First-principles data

* pristine molybdenum (110) substrate, O atom (in Cl3MoO; bonded to Mo) of the adsorbed product of the step MoOCl4 → MoOCl3* + Cl*, θ = 0.89 nm⁻²: r2SCAN ΔSCF on r2SCAN+rVV10 geometries (remark: its lab check passed, but had no case like this; the product may have lower forms) BE(O 1s) relative to the Fermi edge with single-line experimental calibration 529.51 eV
* α-cristobalite SiO$_2$ (101) with silanol number α$_{OH}$ = 4.9 nm⁻² (single silanols), surface O atom (bonded to H and Si, and to Ga of the adsorbate; donating an H bond to O; 0.1 Å below the adsorbate-free surface's top heavy atom) beside the adsorbed product of the step Ga-O-H* + Hf(NMe2)4 → Ga-O-Hf(NMe2)3* + HNMe2 (earlier: GaMe3 binds at O-H and loses Me as CH4, then H2O replaces the grafted group's Me with OH, releasing CH4 (twice)), θ = 0.61 nm⁻²: PBEsol ΔSCF on r2SCAN+rVV10 geometries (remark: its lab check passed, but had no case like this; the product may have lower forms) O 1s binding energy (referenced to the vacuum level of the adsorbate-free surface, calibrated to one measured line) 539.47 eV, O 1s BE shift from the substrate signal 1.53 eV
* clean α-Al$_2$O$_3$(0001), O atom (bonded to C; one of 3 alike) of intact adsorbed W(CO)6, θ = 0.73 nm⁻²: PBEsol ΔSCF on r2SCAN+rVV10 geometries (remark: its lab check passed, but had no case like this; less sure, as electrons probably drifted into a level that the hole pulls down) O 1s binding energy (referenced to the vacuum level of the adsorbate-free surface, calibrated to one measured line) 540.53 eV, O 1s BE shift from the substrate signal 5.07 eV
* amorphous InGaZnO4 with 6.9 OH per nm², O atom (bonded to O, and to Ga of the surface) of intact adsorbed O3, coverage 0.86 per nm²: PBEsol ΔSCF on r2SCAN+rVV10 geometries (remark: its lab check passed, but had no case like this; one small patch, and a learned potential made the glass; the surface is metastable, as it has a lower form; a bond of the surface opens) O 1s binding energy (referenced to the vacuum level of the adsorbate-free surface, calibrated to one measured line) 536.57 eV, O 1s BE shift from the substrate signal 1.92 eV
* Si(100)-(2×1) with every dimer capped by one OH and one H, the OH groups aligned on one side of the row, surface O atom (bonded to 2 Si; accepting an H bond from O; 0.9 Å below the adsorbate-free surface's top heavy atom) beside reacted XeF2 (split into Xe (with no bond to the surface) and 2 × F (on Si)), θ = 0.85 nm⁻²: HSE06 ΔSCF on r2SCAN+rVV10 geometries (remark: its lab check passed, but had no case like this; other products may be lower) O 1s binding energy (referenced to the vacuum level of the adsorbate-free surface, calibrated to one measured line) 535.89 eV
* surface-fluorinated monoclinic HfO$_2$(001) bearing 7.6 bridging fluorine atoms per square nanometer, O atom (bonded to Mo) of intact adsorbed MoO2Cl2, θ = 0.95 nm⁻²: r2SCAN ΔSCF on r2SCAN+rVV10 geometries (remark: its lab check passed, but had no case like this; one of several forms of this termination; the surface is metastable, as it has a lower form; partly dissociated, with a bond stretched by over 18%) O 1s binding energy (referenced to the vacuum level of the adsorbate-free surface, calibrated to one measured line) 537.37 eV, O 1s BE shift from the substrate signal 0.93 eV, initial-state component of the O 1s binding energy shift with respect to the substrate line 1.18 eV, final-state term of ΔE$_B$(O 1s) relative to the substrate peak -0.25 eV
* bare Rh(111), O atom (in CHO2; bonded to H and C) of reacted HCOOH (split into CHO2 (on Rh) and H (on Rh)), coverage 1.01 per nm²: PBEsol ΔSCF on r2SCAN+rVV10 geometries (remark: other products may be lower) BE(O 1s) relative to the Fermi edge with single-line experimental calibration 532.80 eV
* pristine tungsten (110) substrate, O atom (bonded to C, and to 2 W of the surface) of intact adsorbed CO2, θ = 0.88 nm⁻²: RPBE ΔSCF on r2SCAN+rVV10 geometries (remark: its lab check passed, but had no case like this; at best metastable, as a reacted form is lower) BE(O 1s) relative to the Fermi edge with single-line experimental calibration 531.35 eV
* pristine ruthenium (0001) substrate, O atom (bonded to C and Hf, and to Ru of the surface; one of 3 alike) of intact adsorbed Hf(OMe)4, θ = 0.99 nm⁻²: RPBE ΔSCF on r2SCAN+rVV10 geometries (remark: its lab check passed, but had no case like this) BE(O 1s) relative to the Fermi edge with single-line experimental calibration 531.12 eV
* m-HfO$_2$(001) between two Ti$_3$AlC(001) contacts, O atom (bonded to 3 Hf at 1.99 to 2.12 Å; 3.0 Å from the defect's centre; 4.3 Å into the monoclinic HfO2(001) from the electrode's outer plane) at Al on Hf's site (2.8 Å into the monoclinic HfO2(001) from the electrode's outer plane) in a stack: PBEsol ΔSCF on r2SCAN geometries (remark: atoms' shifts narrowly missed their lab check; one small model of the interface; the stack's own moments are left out; the oxide's binding energies are probably too high) O 1s XPS peak position in binding energy (E$_F$ = 0, calibrated to one measured peak) 531.33 eV
* clean TiN(100), O atom (in O3Ru; bonded to Ru, and to Ti of the surface; one of 3 alike) of the adsorbed product of the step RuO4 → RuO3* + O*, θ = 0.86 nm⁻²: r2SCAN ΔSCF on r2SCAN+rVV10 geometries (remark: its lab check passed, but had no case like this; may be in another magnetic state; the product may have lower forms) BE(O 1s) relative to the Fermi edge with single-line experimental calibration 529.28 eV
* monoclinic HfO2(010) between TiN(001) electrodes with 7.5 more O per nm², mean line of the regular O atoms 3 to 5.5 Å from the metal in the monoclinic HfO2(010) in a stack: r2SCAN ΔSCF (remark: one small model of the interface; the oxide's binding energies are probably too high) O 1s XPS peak position in binding energy (E$_F$ = 0, calibrated to one measured peak) 530.64 eV
* Ir(111) surface with a 1/4 ML (2×2) oxygen overlayer in fcc hollow sites, O atom (bonded to H and O, and to Ir of the surface; donating an H bond to O) of intact adsorbed H2O2, θ = 0.98 nm⁻²: r2SCAN ΔSCF on r2SCAN+rVV10 geometries (remark: at best metastable, as a reacted form is lower) BE(O 1s) relative to the Fermi edge with single-line experimental calibration 533.22 eV
* hydroxylated wurtzite ZnO(0001) with a bridging OH density of 5.6 × 10¹⁴ cm⁻², O atom (bonded to C, and to Zn of the surface) of intact adsorbed acetic acid, θ = 0.92 nm⁻²: r2SCAN ΔSCF on r2SCAN+rVV10 geometries (remark: the slab has an unscreened polarization field; the slab's own field lowers the top's lines by roughly 0.2 eV against the substrate's; at best metastable, as a reacted form is lower; a bond of the surface opens) O 1s binding energy (referenced to the vacuum level of the adsorbate-free surface, calibrated to one measured line) 533.79 eV, O 1s BE shift from the substrate signal 0.52 eV, initial-state component of the O 1s binding energy shift with respect to the substrate line -0.65 eV